Calculated properties

HgS (Pnma), temperature: 600, bands: hse06, carriers: electrons, doping: 19 | phonons at Γ and the response to a field (r2SCAN) | static dielectric constant used in AMSET: 14.2 | polar phonon effective energy ħω_eff: 18 meV